Calculated properties

Calculations on the reaction NH2* + O* → NH* + OH* on Si-terminated ZrSi2(021) (axes c < a < b) with harmonic transition-state theory on optB88-vdW//rev-vdW-DF2 (remark: the same calculation in rev-vdW-DF2 missed its lab check on barriers) yield a log10 of the forward rate constant in s⁻¹ (200 °C, per site at unit coverages) of 3.4, a log10 of the forward rate constant in s⁻¹ (300 °C, per site at unit coverages) of 5.0, a log10 of the forward rate constant in s⁻¹ (400 °C, per site at unit coverages) of 6.1 and a log10 of the backward rate constant in s⁻¹ (300 °C, per site at unit coverages) of 9.5.
With harmonic transition-state theory on r2SCAN+rVV10//rev-vdW-DF2, we obtain for the reaction Co(iPr-amd)2* + H* → Co(iPr-amd)* + HiPr-amd* on Co(0001) (HiPr-amd: N,N'-diisopropylacetamidine, iPr-amd: N,N'-diisopropylacetamidinate) (remark: the same calculation in rev-vdW-DF2 missed its lab check on barriers; its magnetic state may differ from rev-vdW-DF2's; a lower minimum lies just before the saddle; DFT didn't follow the whole path) a log10 of the forward rate constant in s⁻¹ (200 °C, per site at unit coverages) of 3.2, a log10 of the forward rate constant in s⁻¹ (300 °C, per site at unit coverages) of 5.2 and a log10 of the forward rate constant in s⁻¹ (400 °C, per site at unit coverages) of 6.5.
Calculations on the reaction Co(tmeda)Cl2* → CoCl2* + tmeda* on Si-terminated CoSi2(111) precovered with 5.4 CH3 per nm² (1.49 nm² cell, tmeda: tetramethylethylenediamine) with harmonic transition-state theory on r2SCAN+rVV10//rev-vdW-DF2 (remark: the same calculation in rev-vdW-DF2 missed its lab check on clean surfaces' barriers; the surface itself rearranges; DFT didn't follow the whole path; may be too fast, as any rise to the separated fragments isn't counted) yield a log10 of the forward rate constant in s⁻¹ (200 °C) of 3.9, a log10 of the forward rate constant in s⁻¹ (300 °C) of 5.4 and a log10 of the forward rate constant in s⁻¹ (400 °C) of 6.4.
Calculations on the reaction Rh(C2H4)2(Cp)* + O* → Rh(C2H4)2* + cyclo[CH(O)CHCHCHCH]* on Rh(111) precovered with 10.2 O per nm² (1.57 nm² cell) with harmonic transition-state theory on RPBE//rev-vdW-DF2 (remark: includes a transfer of charge that depends on the cell, and is probably overstated; only an estimate, as no saddle converged; may be too fast, as any rise to the separated fragments isn't counted) yield a log10 of the forward rate constant in s⁻¹ (200 °C, per site at unit coverages) of -3.3, a log10 of the forward rate constant in s⁻¹ (300 °C, per site at unit coverages) of -0.3 and a log10 of the forward rate constant in s⁻¹ (400 °C, per site at unit coverages) of 1.8.